First-principles data

The (100) surface plane of Sn4Pd15Mn [P4/mmm] was studied in r2SCAN meta-GGA, where its surface energy equals 1.55 J/m^2.